DFT results

compound & space group & system & functional & remark & result \\
\hline
In₂GaAl₂P₅ & I4̄m2 & +2.25% shear strain between [110] and [001] & PBEsol & - & computed energy band gap 1.37 eV \\
La4Te3SeS3 & C2 & on the lattice of Y4Te3SeS3 & PBEsol & without LO-TO splitting & highest-frequency Γ mode without LO–TO splitting 347 cm-1 \\
ScZn3AlO6 & R3m & - & LDA & - & ΔE_f -2.61 eV per atom \\
KAgH2F4 & I422 & - & AFQMC & - & atomization energy per atom 3.395 eV per atom \\
HfNF & R-3m & - & PET-MAD-S 1.6 (machine-learned potential) & - & ΔE_f -2.81 eV per atom \\
Al₄PAsSb₂ & P3m1 & - & PET-OMat-S (machine-learned potential) & - & ΔE_f -0.29 eV per atom \\
Au₃TaSeTe₃ & R3m & - & vdW-DF3-opt1 & - & ΔE_f -0.17 eV per atom \\
TiWPtAl5 & Pmm2 & - & HISS & - & DOS near E_F (about ±0.2 eV) 0.373 states/eV per atom \\